We ran DSH on C14H24Pb2 (C2/m, monoclinic) and found that its calculated bandgap is 7.33 eV.